Simulation summary

| compound | space group | system | functional | formation energy [eV/atom] |
|---|---|---|---|---|
| Ca2PtSi | Cmcm | - | DFT-PBE | -0.76 |
| Li3Co4S8 | P-3m1 | - | DFT-r2SCAN | -0.78 |
| KMoCl4 | P-1 | - | r²SCAN+rVV10 | -1.61 |
| PtGa2WO6 | Cmmm | - | DFT-r2SCAN | -1.57 |
| Ba3Nb4O12 | Im-3m | - | DFT-r2SCAN | -3.11 |
| Os5ZnB4 | P-6m2 | - | DFT-PBE | -0.13 |
| Ba2LuNbO6 | P2_1/c | - | DFT-r2SCAN | -3.23 |
| LiLa2VO6 | R-3 | - | DFT-r2SCAN | -3.19 |
| MnRhP | P4/nmm | - | r²SCAN+rVV10 | -0.64 |
| SrCa2SnS4 | R-3m | - | DFT-r2SCAN | -1.91 |
| Sc5SnS4 | R-3m | no spin | DFT-PBE | -1.58 |
| Na2BaBi2O5 | P1 | - | r²SCAN+rVV10 | -1.78 |